Simulation summary

| crystal | system | method | result |
|---|---|---|---|
| gas-phase ligand exchange Mo(CH2CHCH2)Cp(CO)2 + BH3 → MoHCp(CO)2 + BH2CH2CHCH2 | - | ωB97X-D3(BJ) | entropy of the singlet transition state for step 1 of 2 relative to the separated reactants at 298 K and 1 bar -156.0 J/(mol K); zero-point energy contribution to the transition-state enthalpy relative to the separated reactants (singlet pathway, step 1 of 2) 12.4 kJ/mol |
| gas-phase reaction between ZrF4 and SiH2 yielding the insertion product Zr(SiH2F)F3 | - | ωB97X-D3(BJ) | entropy of the singlet transition state for step 2 of 2 relative to the separated reactants at 298 K and 1 bar -144.4 J/(mol K); zero-point energy contribution to the transition-state enthalpy relative to the separated reactants (singlet pathway, step 2 of 2) 14.7 kJ/mol |
| the gas-phase ligand exchange Rh(CH2CHCH2)3 + Al(C2H5)3 → Rh(CH2CHCH2)2(C2H5) + Al(CH2CHCH2)(C2H5)2 | - | ωB97X-D3(BJ) | entropy of the singlet transition state for step 1 of 2 relative to the separated reactants at 298 K and 1 bar -207.3 J/(mol K); zero-point energy contribution to the transition-state enthalpy relative to the separated reactants (singlet pathway, step 1 of 2) 2.0 kJ/mol |
| the gas-phase ligand exchange IrCp(CO)2 + Al(CH3)3 → Ir(CH3)(CO)2 + Al(CH3)2Cp | - | ωB97X-D3(BJ) | entropy of the singlet transition state for step 1 of 2 relative to the separated reactants at 298 K and 1 bar -188.0 J/(mol K); zero-point energy contribution to the transition-state enthalpy relative to the separated reactants (singlet pathway, step 1 of 2) 3.7 kJ/mol |
| reaction of Rh(CH2CHCH2)(CO)2 with SiH4 to form Rh(SiH3)(CO)2 and CH3CHCH2 in the gas phase | - | ωB97X-D3(BJ) | entropy of the singlet transition state for step 2 of 2 relative to the separated reactants at 298 K and 1 bar -140.5 J/(mol K); zero-point energy contribution to the transition-state enthalpy relative to the separated reactants (singlet pathway, step 2 of 2) 3.2 kJ/mol |
| gas-phase ligand exchange Ir(hfac)(CO)2 + AlH3 → IrH(CO)2 + AlH2(hfac) | hfac: hexafluoroacetylacetonate | ωB97X-D3(BJ) | entropy of the singlet transition state for step 2 of 2 relative to the separated reactants at 298 K and 1 bar -154.2 J/(mol K); zero-point energy contribution to the transition-state enthalpy relative to the separated reactants (singlet pathway, step 2 of 2) 11.2 kJ/mol |
| gas-phase ligand exchange Pt(MeCp)(CH3)3 + Al(CH3)2Cl → Pt(MeCp)(CH3)2Cl + Al(CH3)3 | - | ωB97X-D3(BJ) | entropy of the singlet transition state for step 2 of 2 relative to the separated reactants at 298 K and 1 bar -205.3 J/(mol K); zero-point energy contribution to the transition-state enthalpy relative to the separated reactants (singlet pathway, step 2 of 2) 1.2 kJ/mol |
| gas-phase ligand exchange Pt(acac)2 + Si2H6 → PtH(acac) + CH3C(O)CHC(CH3)OSiH2SiH3 | acac: acetylacetonate | ωB97X-D3(BJ) | entropy of the singlet transition state for step 2 of 2 relative to the separated reactants at 298 K and 1 bar -155.5 J/(mol K); zero-point energy contribution to the transition-state enthalpy relative to the separated reactants (singlet pathway, step 2 of 2) 4.7 kJ/mol |